{"formula": "bismuth antimonate", "sg": "I4₁/a", "xc": "HSE06", "calculated density [g/cm³]": 8.053, "nearest-neighbor distance averaged over all atoms [Å]": 1.977, "cell length a [Å]": 5.325, "unit-cell parameter c [Å]": 11.48, "mean Bi-site bond distance (CN = 8) [Å]": 2.450}
{"formula": "AgInSTe", "sg": "I2₁2₁2₁", "xc": "HSE06", "frequency of the highest optical mode at Γ in the computed cell [1/cm]": 294.4}
{"formula": "ordered Sn₀.₂₅Ge₀.₅Si₀.₂₅O₂", "sg": "Cmmm", "xc": "PBEsol", "isotropic aggregate VS [km/s]": 4.649, "Debye temperature derived from elastic moduli [K]": 722.4}
{"formula": "MgY₂Ag", "sg": "P4/mmm", "xc": "r2SCAN", "cell length a [Å]": 3.710, "unit-cell parameter c [Å]": 7.455, "calculated density [g/cm³]": 5.016, "nearest-neighbor distance averaged over all atoms [Å]": 3.187}
{"formula": "HfSeH₂", "sg": "Pmn2₁", "xc": "LDA", "remark": "doubtful: it includes the strain energy of another functional's geometry", "heat of formation [eV/atom]": -0.9}
{"formula": "V₄SiC₂S", "sg": "P-6m2", "xc": "r2SCAN", "cell volume per atom [Å3/atom]": 11}
{"formula": "α-ditantalum carbide", "sg": "P-3m1", "xc": "optB88-vdW", "N(E) within ~0.2 eV of EF [states/eV per atom]": 0.247}
{"formula": "Sc6AlGaSi4", "sg": "C2/m", "xc": "PBEsol", "cell volume per atom [Å3/atom]": 18}